Calculated properties

SevenNet-0 (machine-learned potential) predicts that sodalite-type MgO has a formation energy per atom of -2.6 eV/atom. In the lab, MgO (Fm-3m) shows a formation enthalpy of -601 kJ/mol (298 K).
DFT (PBE) gives Hf5SiN8 (space group I-4) a formation energy per atom of -1.4 eV/atom.
DFT-LDA predicts that zinc blende CuO (remark: doubtful: it includes the strain energy of another functional's geometry) has a formation energy per atom of -0.6 eV/atom. Experimentally, CuO (monoclinic, C2/c) has a formation enthalpy of -157.3 kJ/mol, or -0.8152 eV/atom.
DFT-LDA predicts that monoclinic Cr4HfVC4 (space group C2/m, #12) (remark: doubtful: it includes the strain energy of another functional's geometry) has a formation energy per atom of -0.2 eV/atom.
PBEsol+D3 gives monoclinic AuHgPbP2 (space group Cm, #8) (remark: doubtful: it includes the strain energy of another functional's geometry) a formation energy per atom of -0.1 eV/atom.
LAK predicts that tetragonal TaSbO5 (space group I4mm, #107) (remark: doubtful: it includes the strain energy of another functional's geometry) has a formation energy per atom of -2.2 eV/atom.
DFT (PBEsol) gives ZrSi (space group Cmmm) (remark: doubtful: it includes the strain energy of another functional's geometry) a formation energy per atom of -0.6 eV/atom. Measurements on ZrSi (phase not stated) find a formation enthalpy of -35.4 kcal/mol, or -0.768 eV/atom (298 K).
PET-OMAD-S (machine-learned potential) predicts that hexagonal VN (space group P63/mmc, #194) has a formation energy per atom of -1.3 eV/atom. Experiment gives VN (Fm-3m) a formation enthalpy of -220 kJ/mol.